r2SCAN+rVV10 and r2SCAN run on Cu2InAlTe4 (space group I-4) finished: Fröhlich polaron coupling constant for holes = 0.264, stabilisation energy of the hole polaron = 6.5 meV, average LO phonon energy = 24 meV
r2SCAN+rVV10 and r2SCAN run on PtS2 (space group R-3m) finished: Fröhlich polaron coupling constant for holes = 0.112, stabilisation energy of the hole polaron = 4.5 meV, m_pol (holes) = 1.1 mₑ, average LO phonon energy = 40 meV
DFT (r2SCAN) run on Ca5Zr3F22 (space group P21212) finished: Fröhlich polaron coupling constant for holes = 17.0, average LO phonon energy = 54 meV
r2SCAN+rVV10 and r2SCAN run on UH12C8O6 (space group P-1) finished: Fröhlich polaron coupling constant for holes = 3.11, stabilisation energy of the hole polaron = 142 meV, average LO phonon energy = 45 meV